Computed values

trisilylamine adsorbed on fluorinated rutile TiO2(110), with 5.2 terminal F and 5.2 bridging F per nm² (not dissociated, surface concentration 0.87E14 cm-2) was studied in r2SCAN+rVV10 (remark: the gap nearly closes, so it's sensitive to the cell and method; the surface is metastable, as it has a lower form; at best metastable, as a reacted form is lower in r2SCAN+rVV10), where its shortest non-bonded adsorbate Si to surface F distance equals 3.08 Å.